Relaxed structures from a DFT study of an As dangling bond (backed by three Ga) near the interface of HfO2 on GaAs(110)

They can include metastable forms and reference structures, such as a clean host or a free molecule. Learned potentials proposed many of the starting structures, and made any amorphous part.

A reaction's end (As48FGa48H4Hf39O78, net moment 1 μB), relaxed in HSE06:
218
Lattice="11.3358 0 0 0 12.0234 0 -0.0142 0.5917 27.5038" pbc="T T T"
As 7.051 0.108 0.012
Ga 8.203 2.27 0.089
As 1.246 0.11 0.306
As 6.903 4.372 0.287
Ga 2.833 2.045 0.438
As 1.336 4.036 0.444
Ga 8.7 10.37 0.475
Ga 8.516 6.156 0.631
Ga 2.653 10.154 0.573
As 1.288 8.079 0.725
As 7.344 8.31 0.653
Ga 2.631 6.029 0.793
Ga 5.859 0.189 2.211
As 9.813 2.179 2.209
Ga 0.022 0.237 2.405
As 4.311 2.12 2.419
Ga 5.674 4.174 2.413
As 4.317 10.246 2.372
Ga 11.319 4.081 2.461
As 4.331 6.21 2.498
Ga 5.709 8.243 2.502
As 9.966 6.139 2.568
As 9.967 10.254 2.556
Ga 11.261 8.204 2.706
Ga 8.536 2.162 4.332
As 1.445 0.22 4.429
As 7.096 0.177 4.368
Ga 2.937 2.164 4.444
As 1.48 4.156 4.411
As 7.095 4.154 4.428
Ga 2.888 10.248 4.404
Ga 2.875 6.188 4.482
Ga 8.491 6.16 4.509
As 7.119 8.203 4.497
Ga 8.515 10.226 4.511
As 1.489 8.215 4.555
Ga 5.716 0.181 6.395
As 9.945 2.191 6.385
Ga 0.054 4.177 6.402
As 4.275 10.22 6.437
Ga 0.048 0.199 6.459
As 4.294 2.176 6.477
Ga 5.707 4.172 6.454
As 4.298 6.19 6.485
As 9.965 6.189 6.467
Ga 0.05 8.2 6.533
Ga 5.695 8.21 6.479
As 9.974 10.21 6.488
Ga 8.561 2.188 8.437
As 1.478 4.193 8.391
As 7.154 12.198 8.387
As 1.431 0.195 8.498
Ga 2.876 2.17 8.478
As 7.124 4.189 8.457
Ga 2.899 6.189 8.504
Ga 8.546 6.188 8.466
As 1.476 8.197 8.522
As 7.136 8.216 8.462
Ga 2.873 10.223 8.462
Ga 8.585 10.198 8.507
Ga 0.094 4.184 10.391
Ga 5.706 8.234 10.448
Ga 5.758 12.202 10.393
As 4.303 2.16 10.469
As 9.974 2.217 10.467
Ga 5.699 4.171 10.465
As 4.319 6.219 10.509
As 9.95 6.169 10.464
Ga 0.057 8.141 10.525
As 4.261 10.233 10.474
As 10.017 10.185 10.515
Ga 0.057 12.226 10.563
As 1.614 4.173 12.295
As 7.334 12.227 12.294
Ga 8.43 6.219 12.401
As 7.075 4.199 12.477
As 1.448 8.108 12.543
As 7.063 8.247 12.453
Ga 8.609 10.132 12.53
Ga 2.749 10.169 12.453
Ga 2.978 2.121 12.561
Ga 8.644 2.31 12.559
Ga 2.999 6.162 12.61
As 1.433 12.228 12.614
Ga 5.648 11.92 13.943
Ga 0.094 4.425 14.148
As 9.741 6.194 14.415
Ga 11.192 8.171 14.426
As 4.078 10.161 14.426
As 10.117 2.41 14.542
Ga 5.677 4.278 14.527
Ga 5.669 8.247 14.495
As 4.399 2.052 14.565
As 9.867 10.214 14.645
Ga 11.179 12.271 14.589
As 4.263 6.245 14.712
H 6.526 1.901 14.93
O 1.25 5.171 15.347
F 7.365 1.906 15.423
H 6.627 8.463 15.706
O 6.336 11.505 15.666
O 6.935 4.335 15.982
O 0.416 8.056 16.311
O 0.13 0.601 16.497
Hf 4.365 11.884 16.674
Hf 8.312 5.653 16.75
Hf 1.565 6.285 16.829
O 8.666 7.884 17.213
O 8.951 3.792 17.334
Hf 10.238 9.061 17.349
Hf 7.218 11.608 17.417
O 3.077 1.194 17.454
O 5.842 1.161 17.506
Hf 10.341 2.29 17.463
Hf 6.926 2.87 17.547
O 6.51 6.385 17.467
O 2.737 10.741 17.512
O 3.235 7.484 17.644
O 8.552 1.261 17.735
O 2.891 4.925 17.677
O 5.088 3.78 17.844
O 8.957 10.631 17.805
O 5.358 10.492 17.877
O 0.184 5.557 17.982
Hf 4.637 5.941 18.03
O 1.054 2.486 18.139
Hf 1.298 12.205 18.063
Hf 3.178 3.029 18.362
Hf 3.687 9.28 18.528
O 0.024 10.442 18.706
O 8.7 5.958 18.762
Hf 7.415 7.578 18.955
O 10.823 0.983 19.078
O 10.632 7.94 19.059
O 5.246 7.769 19.275
O 7.269 11.778 19.498
O 7.134 3.208 19.629
Hf 10.543 5.893 19.633
Hf 9.356 11.734 19.559
O 10.423 3.561 19.704
O 2.125 9.072 19.886
O 7.663 9.273 19.911
O 1.925 0.718 19.984
O 4.302 2.156 20.041
O 2.215 3.777 20.017
O 4.896 5.235 19.981
O 4.161 10.373 20.261
Hf 0.679 2.44 20.384
Hf 0.132 9.164 20.388
Hf 6.254 10.486 20.639
O 7.216 6.821 20.84
O 8.952 1.278 20.944
Hf 8.757 3.416 20.894
Hf 5.518 3.45 20.937
O 0.646 6.375 21.041
O 10.1 10.629 21.086
Hf 3.471 0.596 21.245
O 9.373 5.316 21.235
Hf 5.23 6.802 21.271
O 3.264 7.071 21.463
Hf 2.249 5.158 21.559
O 5.41 12.124 21.6
O 10.04 8.069 21.688
Hf 3.1 9.17 21.768
O 5.265 8.826 21.896
O 0.159 1.3 22.06
O 0.904 3.69 22.11
O 7.194 4.337 22.1
O 4.096 4.281 22.232
O 1.118 8.925 22.248
O 7.494 10.847 22.345
O 2.894 1.865 22.611
Hf 8.153 6.263 22.581
O 3.04 11.073 22.586
O 5.918 2.323 22.706
Hf 9.173 9.595 22.734
Hf 9.667 0.917 22.838
O 9.293 2.998 22.829
Hf 0.178 7.25 23.057
O 5.859 6.515 23.194
O 7.731 8.273 23.338
O 1.757 5.9 23.379
Hf 6.247 12.277 23.392
O 9.968 6.068 23.626
Hf 0.963 2.403 23.723
O 10.012 11.159 23.791
Hf 5.801 8.659 23.916
O 7.901 1.142 24.025
Hf 4.216 3.049 23.953
Hf 7.576 3.183 23.981
O 3.519 8.841 23.957
O 10.231 8.612 24.183
O 5.524 10.614 24.309
O 4.592 0.964 24.495
O 7.796 5.314 24.474
O 10.717 1.455 24.588
Hf 3.418 11.393 24.566
O 1.709 12.436 24.678
O 2.416 3.226 24.835
O 3.992 5.05 24.78
O 0.172 4.241 24.906
O 5.909 3.545 25.009
Hf 5.803 5.689 25.184
O 0.867 7.29 25.167
Hf 2.016 5.255 25.277
O 0.939 9.877 25.346
Hf 9.799 5.089 25.371
Hf 11.286 11.677 25.381
O 5.69 7.628 25.566
Hf 2.532 8.546 25.669
O 8.802 3.372 25.784
Hf 10.719 8.578 26.074
O 3.401 10.319 26.32
O 3.093 6.776 26.421
O 9.733 6.779 26.573
O 9.998 10.439 26.599
H 3.89 2.613 26.798
H 6.43 8.835 26.961

A reaction's end (As48FGa48H4Hf39O78, net moment 1 μB), relaxed in HSE06:
218
Lattice="11.3358 0 0 0 12.0234 0 -0.0142 0.5917 27.5038" pbc="T T T"
As 7.048 0.116 0.023
Ga 8.176 2.295 0.101
As 1.285 0.115 0.343
As 6.873 4.399 0.283
Ga 2.866 2.044 0.453
As 1.378 4.031 0.458
Ga 8.696 10.375 0.477
Ga 8.51 6.163 0.638
As 7.34 8.313 0.639
Ga 2.678 10.15 0.58
As 1.308 8.077 0.737
Ga 2.65 6.033 0.799
Ga 5.878 0.183 2.222
As 9.822 2.176 2.201
Ga 0.033 0.231 2.412
As 4.339 2.116 2.431
Ga -0.002 4.072 2.446
Ga 5.685 4.177 2.417
As 4.34 10.239 2.378
As 4.345 6.21 2.508
Ga 5.725 8.236 2.492
As 9.983 6.131 2.559
As 9.977 10.248 2.552
Ga 11.275 8.199 2.704
Ga 8.552 2.146 4.32
As 1.466 0.206 4.423
As 7.117 0.161 4.374
Ga 2.955 2.15 4.441
As 1.497 4.139 4.397
As 7.116 4.142 4.423
Ga 2.906 10.23 4.398
Ga 8.514 6.142 4.497
Ga 2.886 6.174 4.478
As 7.144 8.184 4.478
Ga 8.532 10.208 4.502
As 1.502 8.202 4.556
Ga 0.069 0.171 6.436
Ga 5.739 0.156 6.395
As 9.967 2.164 6.368
Ga 0.074 4.148 6.379
Ga 5.732 4.147 6.444
Ga 5.717 8.18 6.449
As 4.3 10.191 6.426
As 4.319 2.152 6.471
As 4.316 6.164 6.476
As 9.992 6.16 6.45
Ga 0.067 8.173 6.529
As 9.997 10.186 6.472
Ga 8.58 2.148 8.408
As 1.502 4.155 8.362
As 7.154 4.154 8.444
Ga 8.578 6.151 8.442
As 7.175 8.174 8.415
Ga 2.899 10.177 8.445
As 7.172 12.162 8.393
Ga 2.903 2.137 8.467
Ga 2.918 6.153 8.491
As 1.493 8.161 8.515
Ga 8.605 10.162 8.479
As 1.467 12.178 8.456
As 10.028 2.158 10.432
Ga 5.711 4.129 10.438
Ga 0.123 4.155 10.351
As 9.985 6.133 10.44
Ga 5.745 8.182 10.384
As 4.298 10.16 10.445
Ga 5.75 12.148 10.387
As 4.318 2.12 10.463
As 4.348 6.182 10.481
Ga 0.099 8.102 10.532
As 10.036 10.139 10.485
Ga 0.101 12.154 10.497
As 1.689 4.17 12.223
As 7.294 12.133 12.3
Ga 8.541 2.201 12.419
As 7.095 4.148 12.441
Ga 8.45 6.165 12.353
As 7.077 8.176 12.393
Ga 2.865 10.084 12.472
Ga 8.609 10.057 12.476
As 1.547 12.142 12.487
Ga 3.028 2.096 12.589
Ga 3.074 6.156 12.609
As 1.478 8.067 12.562
As 10.458 2.233 14.003
Ga 0.164 4.533 14.021
Ga 5.667 11.977 14.041
As 9.716 6.14 14.399
Ga 11.183 8.11 14.429
Ga 5.724 4.167 14.508
Ga 5.718 8.183 14.461
As 4.168 10.121 14.466
Ga 0.087 11.977 14.46
As 4.426 2.039 14.579
As 9.844 10.149 14.58
As 4.335 6.167 14.702
O 1.232 5.134 15.367
H 6.774 8.315 15.6
F 10.043 2.478 15.847
O 6.347 11.484 15.761
O 6.979 4.321 15.939
H 7.569 1.729 16.058
O 0.545 12.214 16.216
O 0.342 7.989 16.316
Hf 8.237 5.781 16.769
Hf 4.473 11.835 16.829
Hf 1.404 6.193 16.908
O 8.6 8.03 17.231
Hf 7.564 12.106 17.178
Hf 10.227 9.15 17.334
O 3.163 1.162 17.528
O 8.803 4.02 17.537
O 6.435 6.416 17.472
O 2.738 10.717 17.505
O 5.857 1.175 17.62
Hf 6.899 2.978 17.563
O 3.078 7.431 17.613
O 2.782 4.913 17.747
O 9.072 10.827 17.707
O 5.024 3.828 17.804
Hf 10.4 2.773 17.894
O 1.108 2.501 17.981
O 11.301 5.301 17.96
Hf 4.538 5.941 18.008
Hf 1.303 12.235 17.969
O 8.751 1.542 18.085
O 5.265 10.432 18.139
Hf 3.151 3.003 18.412
Hf 3.492 9.216 18.541
O 0.037 10.445 18.709
O 8.655 6.154 18.779
Hf 7.317 7.675 18.949
O 10.694 7.921 18.981
O 10.945 1.044 19.104
O 5.126 7.818 19.247
O 7.33 11.853 19.288
Hf 9.389 11.85 19.561
O 7.098 3.277 19.692
Hf 10.462 5.948 19.659
O 10.46 3.54 19.832
O 2.045 8.943 19.912
O 7.546 9.348 19.948
O 1.973 0.762 20.014
O 4.8 5.273 19.964
O 4.325 2.167 20.06
O 2.158 3.72 20.074
Hf 6.029 10.596 20.088
O 3.878 10.485 20.258
Hf 0.078 9.157 20.378
Hf 0.725 2.318 20.6
O 7.135 6.856 20.809
O 8.982 1.308 20.99
Hf 8.708 3.406 20.983
Hf 5.488 3.5 20.951
O 0.601 6.356 21.033
O 10.088 10.623 21.046
Hf 3.519 0.568 21.243
O 9.297 5.335 21.202
Hf 5.143 6.864 21.243
O 3.189 7.075 21.514
O 5.51 11.998 21.493
Hf 2.203 5.146 21.578
O 9.993 8.056 21.653
O 5.166 8.879 21.818
Hf 3.035 9.211 21.797
O 0.084 1.27 22.21
O 0.879 3.674 22.206
O 4.051 4.301 22.236
O 7.163 4.373 22.152
O 1.045 8.954 22.264
O 2.857 1.856 22.586
O 5.881 2.308 22.65
Hf 8.09 6.335 22.557
O 3.038 11.106 22.643
O 7.921 11.262 22.598
Hf 9.217 9.665 22.745
O 9.245 2.994 22.893
Hf 9.507 0.844 22.962
Hf 0.143 7.256 23.051
O 5.828 6.57 23.157
O 7.684 8.394 23.244
Hf 6.29 12.304 23.328
O 1.684 5.895 23.382
O 9.92 6.073 23.587
Hf 0.862 2.408 23.836
Hf 5.749 8.707 23.836
O 10.22 11.134 23.807
Hf 4.154 3.056 23.929
O 3.495 8.84 23.94
Hf 7.534 3.253 24.038
O 7.819 1.254 24.193
O 10.197 8.592 24.196
O 5.531 10.658 24.226
O 4.604 1.011 24.486
O 7.741 5.409 24.49
Hf 3.432 11.467 24.589
O 10.628 1.447 24.715
O 3.934 5.098 24.734
O 1.708 12.493 24.735
O 2.383 3.243 24.858
O 5.834 3.605 24.985
O 0.123 4.256 24.955
Hf 5.733 5.756 25.159
O 0.865 7.297 25.175
Hf 1.984 5.28 25.285
Hf 9.753 5.148 25.359
O 0.953 9.871 25.383
Hf 11.309 11.694 25.435
O 5.657 7.701 25.516
Hf 2.549 8.565 25.669
O 8.751 3.455 25.81
Hf 10.732 8.595 26.076
O 3.427 10.338 26.318
O 3.102 6.788 26.429
O 9.733 6.8 26.587
O 10 10.446 26.619
H 3.91 2.603 26.806
H 6.438 8.814 26.938

A reaction's end (As48FGa48H3Hf39O78), relaxed in HSE06:
217
Lattice="11.3358 0 0 0 12.0234 0 -0.0142 0.5917 27.5038" pbc="T T T"
As 7.054 0.111 -0.002
Ga 8.207 2.273 0.103
As 1.254 0.108 0.299
As 6.903 4.377 0.289
Ga 2.843 2.044 0.43
As 1.343 4.035 0.441
Ga 8.697 10.375 0.48
Ga 8.512 6.162 0.638
Ga 2.657 10.154 0.572
As 1.288 8.08 0.72
As 7.344 8.315 0.65
Ga 2.632 6.031 0.797
Ga 5.861 0.182 2.197
As 9.822 2.175 2.188
Ga 0.029 0.231 2.398
As 4.317 2.114 2.409
Ga 5.672 4.172 2.414
As 4.321 10.239 2.364
Ga 11.322 4.079 2.456
As 4.334 6.208 2.497
Ga 5.712 8.239 2.501
As 9.969 6.134 2.564
As 9.972 10.25 2.551
Ga 11.262 8.199 2.705
As 7.1 0.165 4.347
Ga 8.535 2.153 4.3
As 1.454 0.209 4.417
Ga 2.943 2.155 4.436
As 1.489 4.147 4.397
As 7.099 4.144 4.419
Ga 2.891 10.236 4.395
Ga 8.493 6.15 4.506
Ga 2.878 6.182 4.482
As 1.492 8.205 4.55
As 7.127 8.193 4.489
Ga 8.519 10.219 4.504
As 9.958 2.175 6.331
Ga 0.052 0.183 6.442
Ga 5.719 0.167 6.37
Ga 0.059 4.168 6.382
Ga 5.712 4.163 6.446
As 4.283 10.202 6.42
As 4.303 2.161 6.466
As 4.309 6.177 6.479
As 9.969 6.172 6.459
Ga 0.048 8.185 6.527
Ga 5.702 8.199 6.47
As 9.98 10.194 6.479
Ga 8.55 2.175 8.348
As 1.497 4.182 8.361
As 7.129 4.172 8.449
Ga 2.873 10.201 8.438
As 7.155 12.175 8.36
Ga 2.881 2.158 8.462
Ga 2.909 6.184 8.495
Ga 8.55 6.177 8.457
As 1.483 8.174 8.51
As 7.144 8.196 8.454
Ga 8.586 10.182 8.492
As 1.448 12.195 8.476
As 10.025 2.193 10.329
Ga 0.103 4.2 10.339
Ga 5.719 12.18 10.336
Ga 5.679 4.166 10.445
Ga 5.714 8.223 10.438
As 4.259 10.197 10.448
As 4.288 2.145 10.466
As 4.322 6.208 10.512
As 9.966 6.165 10.456
Ga 0.094 8.131 10.531
As 10.036 10.149 10.501
Ga 0.068 12.19 10.525
Ga 8.525 2.26 12.248
As 7.314 12.169 12.208
As 1.626 4.187 12.256
Ga 8.429 6.198 12.373
As 7.068 4.179 12.457
As 7.071 8.22 12.455
Ga 8.613 10.113 12.489
Ga 2.81 10.169 12.468
Ga 2.967 2.122 12.562
Ga 3.049 6.167 12.646
As 1.485 8.1 12.575
As 1.453 12.197 12.594
Ga 5.709 12.096 13.938
As 10.308 2.309 13.969
Ga 0.118 4.563 14.071
As 9.701 6.194 14.433
Ga 11.191 8.179 14.426
As 4.192 10.224 14.407
Ga 5.725 4.161 14.546
Ga 5.694 8.249 14.512
As 4.376 2.058 14.551
Ga 11.253 12.159 14.596
As 9.827 10.192 14.666
As 4.347 6.189 14.758
O 1.232 5.118 15.391
F 9.408 2.361 15.613
O 6.492 11.697 15.607
H 6.66 8.475 15.721
O 7.013 4.14 15.989
O 0.389 8.042 16.32
O 0.078 0.722 16.471
Hf 4.335 11.967 16.612
Hf 8.302 5.622 16.794
Hf 1.526 6.282 16.848
O 8.638 7.902 17.222
Hf 10.213 9.079 17.343
O 3.041 1.234 17.446
Hf 7.173 11.603 17.413
O 5.818 1.198 17.475
O 8.911 3.844 17.532
O 6.506 6.311 17.461
O 2.708 10.794 17.477
Hf 10.292 2.333 17.623
O 3.198 7.512 17.632
Hf 6.885 2.883 17.662
O 2.846 4.951 17.736
O 8.486 1.288 17.835
O 5.329 10.521 17.754
O 8.925 10.653 17.822
O 5.049 3.804 17.862
O 0.133 5.546 17.991
Hf 4.601 5.962 18.023
Hf 1.257 12.236 18.047
O 1.021 2.489 18.189
Hf 3.159 3.046 18.389
Hf 3.664 9.327 18.475
O 0.03 10.448 18.66
O 8.685 6.022 18.793
Hf 7.381 7.602 18.947
O 10.784 0.963 19.116
O 10.64 7.957 19.055
O 5.231 7.767 19.238
O 7.192 11.788 19.517
Hf 10.521 5.933 19.649
Hf 9.269 11.753 19.587
O 7.09 3.229 19.702
O 10.4 3.509 19.721
O 2.119 9.111 19.865
O 7.642 9.29 19.914
O 1.907 0.71 19.977
O 4.863 5.242 20
O 4.296 2.164 20.051
O 2.204 3.768 20.052
O 4.181 10.38 20.218
Hf 0.676 2.429 20.43
Hf 0.123 9.202 20.37
Hf 6.241 10.491 20.691
O 7.195 6.841 20.841
Hf 8.735 3.422 20.935
O 8.9 1.282 20.98
Hf 5.478 3.465 20.995
O 0.634 6.372 21.05
O 10.077 10.638 21.075
Hf 3.455 0.606 21.247
O 9.356 5.318 21.237
Hf 5.214 6.811 21.268
O 3.246 7.084 21.455
Hf 2.235 5.166 21.575
O 5.382 12.123 21.641
O 10.032 8.078 21.677
Hf 3.086 9.178 21.741
O 5.246 8.837 21.892
O 0.132 1.297 22.085
O 0.88 3.696 22.129
O 7.177 4.351 22.135
O 1.106 8.933 22.226
O 4.065 4.287 22.272
O 7.495 10.869 22.37
O 2.872 1.871 22.609
Hf 8.13 6.275 22.588
O 3.017 11.072 22.564
O 5.894 2.33 22.737
Hf 9.167 9.597 22.738
Hf 9.638 0.917 22.868
O 9.281 3.008 22.856
Hf 0.166 7.262 23.055
O 5.833 6.524 23.194
O 7.712 8.284 23.335
O 1.745 5.91 23.386
Hf 6.227 12.289 23.428
O 9.95 6.08 23.621
Hf 0.932 2.412 23.745
O 10.004 11.16 23.796
Hf 5.774 8.66 23.921
O 3.502 8.852 23.949
Hf 4.194 3.044 23.992
Hf 7.565 3.197 24.017
O 7.884 1.155 24.053
O 10.225 8.617 24.181
O 5.503 10.614 24.31
O 4.56 0.959 24.512
O 7.777 5.337 24.489
O 10.692 1.458 24.612
Hf 3.387 11.381 24.556
O 1.691 12.444 24.668
O 2.389 3.228 24.85
O 3.977 5.045 24.804
O 0.152 4.25 24.908
O 5.894 3.55 25.033
Hf 5.785 5.695 25.205
O 0.857 7.296 25.166
Hf 1.999 5.262 25.289
O 0.936 9.884 25.336
Hf 9.784 5.107 25.373
Hf 11.279 11.68 25.393
O 5.667 7.636 25.571
Hf 2.524 8.547 25.672
O 8.792 3.388 25.786
Hf 10.715 8.584 26.078
O 3.395 10.32 26.311
O 3.087 6.779 26.418
O 9.729 6.791 26.572
O 9.997 10.441 26.6
H 3.891 2.615 26.78
H 6.433 8.845 26.957
